- NdIrAuSi₃ (space group P6̄m2, No. 187): DFT-PBE crystallographic density D_x 9.738 g/cc, average nearest-neighbor distance 2.657 Å, unit-cell edge length a 5.465 Å, c-axis length 4.072 Å, mean distance d_avg of the 6 nearest atoms from the Ir site 2.544 Å
- MnCoAs6P2 (space group P-31c): DFT-PBE unit-cell edge length a 6.513 Å, c-axis length 9.035 Å
- SrMnSi (space group P4/nmm, No. 129), fixed CaMnSi cell: DFT-PBEsol net spin moment 0.6 μB per atom
- VRh2Sn (space group I4/mmm), +1% biaxial strain in the (001) plane, other dimensions held: SCAN calculated electronic band gap 0.0 eV
- VWN₂ (space group P6̄m2, No. 187): DFT-PBE cell volume per atom 10 A^3/atom
- 2H-SiGe, -3.6% strain along [0001], no Poisson relaxation: DFT (r2SCAN) min. optical phonon freq. at Γ (imag. as negative) 65.56 cm⁻¹
- Al₄MgZnO₈ (space group F4̄3m, No. 216): DFT (LDA) calculated direct band gap 4.174 eV
- AgTiV₂O₆ (space group Cm, No. 8): DFT-PBEsol net spin moment 0.3 μB per atom
- LaIr₃Si₂ (space group P6/mmm, No. 191), (0001)-plane biaxial strain: -2%: DFT (r2SCAN) (remark: doubtful) density of states within about 0.2 eV of the Fermi energy 0.323 states/eV per atom
- CdHgTe₂ (space group P4/mmm, No. 123), +1.5% strain along [001], no Poisson relaxation: DFT-PBE density of states within about 0.2 eV of the Fermi energy 0.468 states/eV per atom
- SrH₄O₃ (space group Pmc2₁, No. 26), (100)-plane biaxial strain: -1.6%: optB88-vdW ΔE vs. the undeformed cell 1.296 meV per atom, average of the two in-plane principal stresses (tension taken as positive) -1.411 GPa
- BaSrTiSnO₆ (space group Pmmm, No. 47), +2.4% (100) biaxial strain, out-of-plane dimension fixed: DFT (LDA) m_e* 0.39 m_0
- PbPdF4 (space group I4/mcm): revPBE (remark: doubtful) hole conductivity effective mass (directional harmonic mean) 5.186 m_0
- Janus SnSSe: DFT (LDA) cell volume per atom 23 A^3/atom
- ScCu2 (space group I4/mmm), +1.6% biaxial strain in the (001) plane, other dimensions held: DFT-PBE min. optical phonon freq. at Γ (imag. as negative) 136.8 cm⁻¹
- ZrSe₂ (space group P3̄m1, No. 164): PBE+D3(BJ) (remark: doubtful) cell volume per atom 24 A^3/atom